DFT results

With r2SCAN, we obtain for an In atom (bonded to 6 O; 2.89 Å from the defect) at interstitial H (charge -1; as a hydroxyl; nearest metals In at 2.4 Å, In at 2.5 Å, In at 2.5 Å, In at 2.9 Å and Ga at 3.2 Å) in a-In-Ga-O (cation ratio In:Ga = 2:1) (remark: such values missed their lab check, which had only other elements; a learned potential made the glass; it may ionize in a larger cell; metals trap two of the electrons, and in HSE06 such forms are almost never as stable as charge +1; includes a lasting rearrangement of the glass) a ¹¹⁵In quadrupolar coupling constant C_Q of -309 MHz and an EFG tensor asymmetry of 0.37.
With r2SCAN, we obtain for an In atom (bonded to 5 O; to 6 O without the defect; 2.51 Å from the defect) at an O vacancy holding two H (charge 0; as two H on metals; the missing O was bonded to 2 In and 1 Zn; nearest metals Zn at 2.0 Å, In at 2.2 Å, In at 2.5 Å, Zn at 2.7 Å and In at 3.5 Å) in a-In-Zn-O (cation ratio In:Zn = 5:1) (remark: such values missed their lab check, which had only other elements; a learned potential made the glass; includes a lasting rearrangement of the glass) a ¹¹⁵In quadrupolar coupling constant C_Q of -264 MHz and an EFG tensor asymmetry of 0.50.